Simulation summary

Si0.5Ge0.5(100)-(2×1), with one Cl on each dimer atom, one impact of a neutral 50 eV Ar atom, incident along the normal, aimed at a point 0.1 Å from the middle of the widest gap between the top atoms, on a line that passes 1.85 Å from Ge 1.2 Å below the top and 0.23 Å from Ge 2.5 Å below the top, slab at 0 K, depths below the host's highest atom, negative above it | r²SCAN molecular dynamics (remark: one trajectory, not a mean) | instantaneous projectile kinetic energy (t = 26.1 fs): 48.80 eV | instantaneous projectile kinetic energy (t = 30.4 fs): 46.29 eV | instantaneous projectile kinetic energy (t = 41.2 fs): 6.62 eV | instantaneous projectile kinetic energy (t = 88.1 fs): 4.05 eV | instantaneous projectile kinetic energy (t = 156.6 fs): 3.33 eV | instantaneous projectile kinetic energy (t = 201.6 fs): 3.38 eV
bare Si(100), with buckled dimers (p(2×2)), one impact of a neutral 50 eV Ar atom, incident at 75° from the normal, on a line that passes 0.90 Å from Si at the top and 1.96 Å from Si 0.7 Å below the top, slab at 0 K, depths below the host's highest atom, negative above it | r²SCAN molecular dynamics (remark: one trajectory, not a mean) | instantaneous projectile kinetic energy (t = 112.8 fs): 38.36 eV
clean Pt(111), one impact of a neutral 6.8 eV Xe atom, 45° off-normal incidence, aimed along a line 1.72 Å from one top-layer Pt atom and 1.99 Å from another, substrate temperature 0 K, depths relative to the highest substrate atom, negative above it | r²SCAN molecular dynamics (remark: one trajectory, not a mean) | instantaneous projectile kinetic energy (t = 135.2 fs): 4.01 eV | instantaneous projectile kinetic energy (t = 187.8 fs): 4.46 eV | instantaneous projectile kinetic energy (t = 237.7 fs): 4.69 eV | instantaneous projectile kinetic energy (t = 287.2 fs): 4.69 eV | instantaneous projectile kinetic energy (t = 336.8 fs): 4.65 eV
clean m-HfO$_{2}$(-111), one impact of a neutral 25 eV Cl atom, incident along the normal, aimed at a point 0.1 Å from the highest Hf atom, on a line that passes 1.69 Å from O at the top and 0.10 Å from Hf 0.9 Å below the top, slab at 0 K, depths below the host's highest atom, negative above it | r²SCAN molecular dynamics (remark: one trajectory, not a mean) | instantaneous projectile kinetic energy (t = 33.9 fs): 8.69 eV | instantaneous projectile kinetic energy (t = 42.1 fs): 11.65 eV | instantaneous projectile kinetic energy (t = 50.1 fs): 11.03 eV | instantaneous projectile kinetic energy (t = 58.3 fs): 10.70 eV